formula; system; method; remark; result
vacant Si site near the interface between a pseudomorphic Si0.5Ge0.5 layer and its Si(001) substrate; 3.4 Å on the Si side of interface 1, site bonded to 4 Si atoms; HSE06 hybrid DFT; "one site in one model; one charge is only metastable; this method missed its lab check"; "transition level above valence band of Si0.5Ge0.5 (+2/+1) -0.41 eV; transition level below conduction band of Si0.5Ge0.5 (+2/+1) 1.14 eV; transition level above valence band of Si (+2/+1) 0.10 eV; transition level below conduction band of Si (+2/+1) 1.02 eV; transition level above valence band of Si0.5Ge0.5 (+1/0) -0.31 eV; transition level below conduction band of Si0.5Ge0.5 (+1/0) 1.05 eV"
O vacancy near the interface of SiO2 on Si0.5Ge0.5(001) at the in-plane lattice constant of Si; a-SiO2 side, 4.5 Å from interface 2, site with 2 Si nearest neighbors; r2SCAN meta-GGA; "one site in one model; one charge is only metastable; the same calculation in HSE06 missed its lab check"; transition level above valence band of Si0.5Ge0.5 (+1/0) -2.54 eV
interstitial H defect in the near-interface region of a HfO2/SiO2/Si0.5Ge0.5(001) stack with the Si0.5Ge0.5 strained to match Si; 6.7 Å into the Si0.5Ge0.5 from interface 1, the upper (001) face of Si0.5Ge0.5 against SiO2, bonded to 1 Ge + 1 Si at charge +1, bonded to 1 Si at charge -1; HSE06 hybrid DFT; "one site in one model; a metastable level; includes a wider rearrangement of the stack; its depth differs with its charge; this method missed its lab check"; "transition level above valence band of Si0.5Ge0.5 (+1/0) 0.56 eV; transition level below conduction band of Si0.5Ge0.5 (+1/0) 0.17 eV; transition level above valence band of amorphous SiO2 (+1/0) 5.07 eV; transition level below conduction band of amorphous SiO2 (+1/0) 2.40 eV; transition level above valence band of amorphous HfO2 (+1/0) 4.29 eV; transition level below conduction band of amorphous HfO2 (+1/0) 1.26 eV"